HSE06 run on yttrium orthovanadate (YVO₄) [#141], fluorine incorporated on the oxygen sublattice (F_O) (remark: further charges may be stable) finished: transition level above valence band (+1/0) = 3.09 eV, transition level below conduction band (+1/0) = 1.48 eV
r²SCAN+rVV10 with HSE06 band edges run on MgCd₂Te₃ [#9], lithium incorporated on the magnesium sublattice (LiMg) finished: transition level above valence band (+1/0) = 0.03 eV, transition level below conduction band (+1/0) = 2.12 eV, transition level above valence band (0/-1) = 0.10 eV, transition level below conduction band (0/-1) = 2.05 eV